Computed values

compound & system & theory & remark & result \\
\hline
Si0.5Ge0.5(100)-(2×1) with its dimer atoms each bearing one Cl & etch step Cl2(g) → Cl (held as an anion, near the surface but with no covalent bond to it) + Cl (on the site's own Si and its neighbour Ge), with the surface's Si-Ge (the named bond) parted (the first reaction of Cl2 near the Si-Ge dimer bond of (*Ge)(*GeCl)(*Si)SiCl), periodic surface cell, 1.22 nm² in area & r²SCAN+rVV10 & not checked against measurements; one random arrangement of the alloy & adsorption energy before reaction (negative if bound) -0.21 eV; ΔE_rxn (separated reactants → product) -0.29 eV \\
H-Si(111) surface & reaction Si3H8(g) + H* → Si2H5* + SiH4(g) (exchange with a surface group; the molecule's Si atom gives one of its own H atoms to the leaving group, and takes the surface's) at a surface Si atom, simulation box cross-sectional area: 1.15 nm2 & r²SCAN+rVV10 & not checked against measurements & reactant adsorption energy (negative if bound) -0.28 eV; overall reaction energy ΔE (isolated reactants → isolated products) -0.36 eV; reaction energy ΔE_r before product desorption, referenced to the separated reactants -0.53 eV; ΔE_des (gaseous product) 0.17 eV \\
α-cristobalite SiO2(101) with 4.9 single silanols per nm² & reaction Sn-O-H* + Hf(NMe2)4 → Sn-O-Hf(NMe2)3* + HNMe2 (next cycle's ligand exchange; following O-H* + SnCl4 → O-SnCl3* + HCl and then O-SnCl3* + H2O → O-SnCl2(OH)* + HCl and then O-SnCl2(OH)* + H2O → O-SnCl(OH)2* + HCl and then O-SnCl(OH)2* + H2O → O-Sn(OH)3* + HCl; the grafted Sn is bonded to one O and one OH of the surface), 1.63 nm² cell & RPBE//r²SCAN+rVV10 & not checked against measurements & adsorption energy before reaction (negative if bound) -0.31 eV \\
H-terminated 4H-SiC(000-1) with bilayer steps & reaction Al(CH3)3(g) + H* → Al(CH3)2* + CH4(g) (exchange with a surface group; the two bonds swap partners) at a surface Si atom at a step's edge, slab model with a 2.62 nm² lateral cell & ωB97M-V//r²SCAN+rVV10 with a CCSD(T) cluster correction & not checked against measurements & adsorption energy before reaction (negative if bound) -0.76 eV; reaction energy ΔE, separated reactants → separated products -0.21 eV; energy of the adsorbed products relative to the separated reactants, before desorption -0.39 eV; energy required to desorb the gaseous product 0.18 eV \\
clean Ge(001)-2×1, strained by +1.5% in its plane & reaction SiH2Cl2(g) → SiH2Cl* + Cl* (dissociative adsorption; the two halves go to facing atoms of two dimer rows) at whichever two nearby dimer atoms give the lowest path (bare Ge and bare Ge), 2.64 nm² cell & rev-vdW-DF2//r²SCAN+rVV10 & not checked against measurements & adsorption energy before reaction (negative if bound) -0.45 eV; reaction energy ΔE, separated reactants → product -0.98 eV; reaction energy ΔE, separated reactants → product, at the most favorable site found -1.27 eV \\
amorphous InGaZnO4 slab with an areal density of 6.9 OH per nm² & etch step *In + *OH + HI(g) → *In-I + H2O(g) (HI turning OH into H2O, with its I going to In), periodic surface cell, 1.16 nm² in area & RPBE//r²SCAN+rVV10 & not checked against measurements; one patch of a glass that a learned potential made; the surface is metastable, as it has a lower form & adsorption energy before reaction (negative if bound) 0.16 eV; overall reaction energy, separated reactants to separated products -0.90 eV; overall reaction energy at the most favorable site found, separated reactants to separated products -1.09 eV; ΔE from separated reactants to adsorbed products, prior to desorption -1.04 eV \\
β-Si3N4(0001) with a NH2 coverage of 6.0 nm⁻² and a NH coverage of 6.0 nm⁻² & etch step (*N)2(*NH)SiF + COF2(g) → (*N)2SiF2 + *NH(COF) (COF2 breaking the Si-N back bond (to *NH)), periodic surface cell, 1.50 nm² in area & RPBE//r²SCAN+rVV10 & not checked against measurements & adsorption energy before reaction (negative if bound) 0.04 eV; ΔE_rxn (separated reactants → product) 2.89 eV \\
hydroxylated rutile SnO2(110) with terminal OH at 4.7 nm⁻² and bridging OH at 4.7 nm⁻² & reaction O-H* + SnI4 → O-SnI3* + HI (first ligand exchange), slab model with a 1.29 nm² lateral cell & r²SCAN+rVV10 & not checked against measurements; sensitive to the slab's thickness & adsorption energy before reaction (negative if bound) -0.63 eV \\
F-terminated m-HfO2(-111) (18.3 F nm⁻²) & ligand transfer F* + Zn(CH3)2 → CH3* + ZnF(CH3), which hands CH3 to a top Hf atom (originally bonded to 5 F and 3 O), periodic surface cell, 1.31 nm² in area & ωB97M-V//r²SCAN+rVV10 & not checked against measurements; the starting site has a lower form; the surface is metastable, as it has a lower form & adsorption energy before reaction (negative if bound) -0.46 eV; overall reaction energy, separated reactants to separated products 1.18 eV; ΔE from separated reactants to adsorbed products, prior to desorption -0.33 eV; E_des(product) 1.52 eV \\
otherwise H-terminated AlN(0001) & reaction NH3(g) + Cl* → NH2* + HCl(g) (exchange with a surface group; the molecule's H atom bonds to the surface group's Cl atom, and the rest of the molecule stays on the surface) at a surface Al atom, θ(H) = 3/4, H adsorbed on a neighbouring Al atom, in-plane cell area 1.00 nm² & r²SCAN+rVV10 & not checked against measurements & adsorption energy before reaction (negative if bound) -2.80 eV; reaction energy ΔE, separated reactants → separated products 0.08 eV \\
clean GaN(000-1)-2×2 with Ga adatoms & reaction In(CH3)3(g) → In(CH3)2* + CH3* (dissociative adsorption; In(CH3)2 goes to the N rest atom and CH3 to the Ga adatom) at an adatom and the nearest rest atom (bare Ga and bare N), 1.05 nm² cell & HSE06-D3(BJ)//r²SCAN+rVV10 & not checked against measurements & adsorption energy before reaction (negative if bound) -2.80 eV; reaction energy ΔE, separated reactants → product -3.96 eV \\